First-principles data

[DD-PBE0] an O vacancy in amorphous In-Si-Zn oxide (In:Si:Zn = 3:1:2), mean over sites, Fermi level at the conduction band minimum, against ½O2 (remark: a learned potential made the glass; not checked against measurements; some of its traps are shallow in r2SCAN, and may ionise in a larger cell): formation energy in charge state 0 = 3.49 eV
[r2SCAN+rVV10//rev-vdW-DF2] adsorbed C2 on the mixed Ru/Si-terminated (110) surface of CsCl-type RuSi with a precoverage of 14.4 Si atoms per nm², lateral cell area: 0.97 nm² (remark: the same calculation in rev-vdW-DF2 missed its lab check on clean surfaces): formation energy w.r.t. CH4(g) + H2(g) = 4.35 eV, ΔE_ads relative to the clean surface (positive = weaker adsorption) = -0.42 eV